{"compound": "a-InZnO (In:Zn = 2:1)", "system": "O atom (bonded to 3 In; 2.73 Å from the defect) at an O vacancy with one H 2.5 Å away (charge -1; as H on metal; the missing O was bonded to 4 In; the metals nearest to the vacant site are In at 1.6 Å, In at 1.9 Å, In at 2.4 Å, In at 2.6 Å and Zn at 3.6 Å)", "method": "DFT-r2SCAN", "remark": "not checked against measurements; a learned potential made the glass; it may ionize in a larger cell; metals trap two of the electrons, and in HSE06 such forms are almost never as stable as charge +1; without the cell's charged background, about 0.2 eV higher per unit of positive charge; with the core hole its sign may differ", "O 1s binding energy shift in the initial-state approximation, relative to the O mean in the pristine film [eV]": -0.10, "initial-state ΔBE(O 1s) vs. the same atom without the defect [eV]": 0.17}